Calculated properties

CuAu-I Ga0.5Al0.5As, temperature: 100 | HSE | HSE06 lattice thermal conductivity κ_lat in the c direction at 100 K from the phonon Boltzmann equation: 176.31 W m-1 K-1